With HSE06 hybrid DFT, we obtain for a Ge-for-S substitution (Ge_S) (site 3 of 3) in Cu2CdSiS4 in Pmn21, orthorhombic (x_Ge = 12.5%) a length of lattice vector a of 7.893 angstrom, a b-axis lattice constant of 6.472 angstrom, a c-axis length of 6.258 angstrom, a doped-site bond distance d_avg, averaged over the 4 nearest neighbours of 2.502 angstrom and a relative variation of the volume per atom of 2.294 %.
With r2SCAN meta-GGA, we obtain for a K-for-Ba substitution (K_Ba) in BaMg2Si2 in I4/mmm, tetragonal (site fraction 1/5) a length of lattice vector a of 4.649 angstrom, a c-axis length of 11.00 angstrom, a doped-site bond distance d_avg, averaged over the 16 nearest neighbours of 3.548 angstrom and a relative variation of the volume per atom of -0.333 %.
With GGA-PBEsol, we obtain for V4Al5 in I4/mmm, tetragonal a length of lattice vector a of 8.458 angstrom, a c-axis length of 3.548 angstrom, a crystal density of 4.432 g/cm^3, an average nearest-neighbour interatomic distance of 2.640 angstrom and an average distance from V to its 12 nearest neighbors of 2.712 angstrom.
With r2SCAN meta-GGA, we obtain for a Si-for-Fe substitution (Si_Fe) (site 1 of 2) in CaTi2O4-type Fe3O4 (site fraction 1/18) (remark: not the ground state; doubtful: the cells may differ in a second way, such as a distortion that only some of them made, so their differences needn't come from the stated change) a length of lattice vector a of 2.928 angstrom, a b-axis lattice constant of 9.702 angstrom, a c-axis length of 9.724 angstrom, a doped-site bond distance d_avg, averaged over the 6 nearest neighbours of 1.819 angstrom and a relative variation of the volume per atom of 0.648 %.
Calculations on a P-for-N substitution (P_N) (site 3 of 5) in Ga5AlN5As in Cm, monoclinic (site fraction 1/15) with r2SCAN meta-GGA yield a length of lattice vector a of 12.38 angstrom, a b-axis lattice constant of 3.344 angstrom, a c-axis length of 7.992 angstrom, a doped-site bond distance d_avg, averaged over the 4 nearest neighbours of 2.243 angstrom and a relative variation of the volume per atom of 3.555 %.
With r2SCAN meta-GGA, we obtain for a C-for-P substitution (C_P) (site 1 of 2) in Ga5P2AsSb2 in C2, monoclinic (site fraction 1/6) a length of lattice vector a of 5.658 angstrom, a b-axis lattice constant of 28.98 angstrom, a c-axis length of 4.003 angstrom, a doped-site bond distance d_avg, averaged over the 4 nearest neighbours of 2.053 angstrom and a relative variation of the volume per atom of -3.239 %.
Calculations on CaMg2Zn9 in C2/m with r2SCAN meta-GGA yield a length of lattice vector a of 9.067 angstrom, a b-axis lattice constant of 5.235 angstrom and a c-axis length of 8.856 angstrom.
Calculations on a Cd-for-Zn substitution (Cd_Zn) in La13Zn2 in P-1, triclinic (site fraction 1/4) with r2SCAN meta-GGA yield a length of lattice vector a of 6.730 angstrom, a b-axis lattice constant of 8.956 angstrom, a c-axis length of 9.479 angstrom, a doped-site bond distance d_avg, averaged over the 8 nearest neighbours of 3.401 angstrom and a relative variation of the volume per atom of 0.753 %.
With r2SCAN meta-GGA, we obtain for YCu6O8 in Fm-3m, cubic a length of lattice vector a of 9.212 angstrom.
With r2SCAN meta-GGA, we obtain for Sn substituting for In (site 1 of 3) in In7GaP8 in Fmm2 (1 in 14) a length of lattice vector a of 8.366 angstrom, a b-axis lattice constant of 16.56 angstrom, a c-axis length of 11.63 angstrom and a relative variation of the volume per atom of 0.729 %.
Calculations on MgInF5 in C2/c, monoclinic with r2SCAN meta-GGA yield a length of lattice vector a of 8.658 angstrom, a b-axis lattice constant of 6.376 angstrom and a c-axis length of 7.271 angstrom.
With r2SCAN meta-GGA, we obtain for an In-for-Cd substitution (In_Cd) in Mg2CdZnTe4 in I-42m, tetragonal (site fraction 1/4) a length of lattice vector a of 6.467 angstrom, a c-axis length of 25.27 angstrom and a relative variation of the volume per atom of 0.675 %.